Sc4NiCu2Al (R-3m, rhombohedral) by r²SCAN → atomic volume 17 Å3/atom
Ta6Si5 (Ibam, orthorhombic) by r²SCAN → CIE L* 75, a* value 3, CIE 1976 b* coordinate 0.00, CIE 1976 a,b chroma 3